Calculated properties

DFT (PBE) run on trigonal ordered ZnS0.5Te0.5 [P3m1] finished: mean atomic volume = 24.8 Å³ per atom
DFT (r2SCAN) run on Li [Im-3m], at 2 GPa finished: D(E) averaged from about 0.2 eV below to about 0.2 eV above E_F = 0.424 states/eV per atom, mean Fermi velocity ⟨v_F⟩ = 9.237 10⁵ m/s
DFT (r2SCAN) run on tetragonal beryllium zinc sulfide BeZnS2 [P-4m2] finished: mean atomic volume = 16.9 Å³ per atom
MEAM (force field) run on wurtzite AlN [P63mc], -0.75% uniaxial strain along [11-20] finished: strain energy = 0.352 meV per atom, longitudinal stress in uniaxial tension (+) or compression (−) = -1.476 GPa